First-principles data

Compound & Space group & Functional & V$_{zz}$(Ir) [×10²¹ V/m²] & Asymmetry parameter of the electric field gradient at Ir \\
\hline
orthorhombic CrIr & #62 & DFT (r2SCAN) & 4.93 & 0.58 \\